r²SCAN+rVV10 run on Br2NTa (Imm2, no. 44) finished: magnetic moment = 0.0 μB per atom
DFT-r2SCAN run on O3Rb2Sn2 (Imma, no. 74) finished: density = 4.64 g/cm³, cohesive energy = 3.93 eV/atom
DFT-r2SCAN run on MgAl2GeAs4 (I-4) finished: magnetic moment = 0.0 μB per atom
PBEsol, at the ground state's structure run on YSF (P213) finished: estimated depth of Ce³⁺'s 5d level below the conduction band = 0.90 eV
VASP (PBEsol) run on ZnSe doped to 10^15.87 cm⁻³ with nitrogen and grown at 1000 °C with the anion chemical potential a fraction 0.45 of the way from the anion-poor to the anion-rich limit finished: log10 of the holes per cm³ = 16.52, acceptor level = 0.0820 eV, log10 of the compensating charge per cm³ = 13.05, supersaturation = -0.458 eV
DFT-r2SCAN run on BrO4WY (C2/m, no. 12) finished: density = 5.52 g/cm³, energy above competing phases = 5 meV/atom, cohesive energy = 6.28 eV/atom
DFT (LDA) run on Na2Nb2O9Rb6 (P-1, no. 2) finished: computed least direct gap = 2.00 eV
DFT-r2SCAN run on Y2Ru2Al (P4/mbm) finished: formation energy = -0.5 eV per atom
DFT-PBE run on CsPt2Zn(0001) surface (P63/mmc, no. 194) finished: work function = 1.4 eV
DFT-r2SCAN run on H2Pd2Pr(10-10) surface (P6/mmm, no. 191) finished: work function = 4.2 eV
DFT-HSE06 run on elpasolite BiBr6Cs2Na finished: computed band gap = 3.9 eV
r²SCANh run on wolframite-type ScTaO4 (P2/c) finished: computed band gap = 5.6 eV
DFT-r2SCAN run on Hf3N4 (C2/m, no. 12) finished: density = 10.69 g/cm³, energy above competing phases = -86 meV/atom, cohesive energy = 7.34 eV/atom; vs measured: Hf3N4 (cubic (c-Hf3N4), I-43d): density = 13.06 g/cm³
DFT-r2SCAN run on Si2Th3 (P4/mbm, no. 127) finished: magnetic moment = 0.0 μB per atom
DFT-r2SCAN run on O5Pb2W (C2/m, no. 12) finished: magnetic moment = 0.0 μB per atom
DFT-r2SCAN run on cubic OSZr(201) surface finished: surface energy = 1.1 J/m²